[DFT-r2SCAN] H at the Σ9 (114)[1-10] symmetric tilt grain boundary in bcc Mo, interstitial, 1.19 solute atoms per nm²: shortest hydrogen-molybdenum distance = 2.04 Å, Bader charge of the H solute = -0.45 e, normal expansion relative to the clean grain boundary = 0.02 Å